Computed values

gaseous GeBr2I2 (name: dibromodiiodogermane) was studied in ωB97X-D3(BJ), where its Ge–Br distance (center to ligand) equals 2.272 angstrom, its Ge–I distance (center to ligand) equals 2.459 angstrom, its Br–Ge–Br angle equals 108 °, its Br-Ge-I bond angle (min.) equals 109 °, its maximum Br-Ge-I angle equals 110 ° and its I–Ge–I angle equals 111 °.